Simulation summary

crystal & symmetry & functional & remark & result \\
\hline
HgSeTe2Zn2 & P3m1 & TASK & - & hole mass (harmonic mean over directions) 0.223 m_e \\
FrCsAgScCl6 & F-43m & PBEsol+SOC & - & hole mass (harmonic mean over directions) 0.870 m_e; shear modulus (Hill average) 11.25 GPa; Young's modulus (Hill average) 30.21 GPa; elastic constant C11 45.70 GPa; elastic constant C12 24.99 GPa \\
In2AlPSb2 & P3m1 & AK13 & - & hole mass (harmonic mean over directions) 0.164 m_e \\
AcLaS3SeTl2 & Pm & LAK & - & hole mass (harmonic mean over directions) 0.464 m_e \\
LaSc2F3At6 & Cm & BEEF-vdW & - & hole mass (harmonic mean over directions) 0.500 m_e \\
CsORb & F-43m & r2SCAN & - & hole mass (harmonic mean over directions) 2.682 m_e \\
CdCl6Sn & R-3 & LDA & doubtful & hole mass (harmonic mean over directions) 2.285 m_e \\
Al2Ga4P5Sb & P3m1 & HLE17 & doubtful: the gap is so narrow that the bands may be inverted & hole mass (harmonic mean over directions) 0.333 m_e \\
Cu2Lu2S5SeSr2 & Cm & r2SCAN & - & hole mass (harmonic mean over directions) 0.625 m_e; highest zone-centre vibration of the computed cell 303.8 cm⁻¹; energy of mixing from SrLuCuSe3 and SrLuCuS3 in the Cmcm structure -1.947 meV/atom \\
AsKLi2S4 & I-42m & LDA & - & hole mass (harmonic mean over directions) 1.355 m_e; shear modulus (Hill average) 17.75 GPa; Young's modulus (Hill average) 45.39 GPa; elastic constant C11 66.39 GPa; elastic constant C12 31.46 GPa; elastic constant C13 21.98 GPa \\
AlCrSe3 & Cmc21 & LDA & doubtful & hole mass (harmonic mean over directions) 1.494 m_e \\
HgIn4P4Se & R3m & vdW-DF-C09 & doubtful: the gap is so narrow that the bands may be inverted & hole mass (harmonic mean over directions) 0.078 m_e \\
Ba2LaSe6Ta & R-3 & vdW-DF2 & - & hole mass (harmonic mean over directions) 0.389 m_e; elastic constant C11 75.23 GPa; elastic constant C12 41.57 GPa; elastic constant C13 28.87 GPa; elastic constant C33 57.18 GPa \\
Cd3Ga3Sb3Se2S & Cm & r2SCAN & - & hole mass (harmonic mean over directions) 0.109 m_e; highest zone-centre vibration of the computed cell 294.9 cm⁻¹; energy of mixing from CdGaSbSe and CdGaSbS in the R3m structure -0.185 meV/atom \\
Al6C3S2Te & C2 & r2SCAN & doubtful: the gap is so narrow that the bands may be inverted & hole mass (harmonic mean over directions) 0.398 m_e \\
BiIn3O16Ta4 & P1 & HSE06 & doubtful & hole mass (harmonic mean over directions) 3.444 m_e \\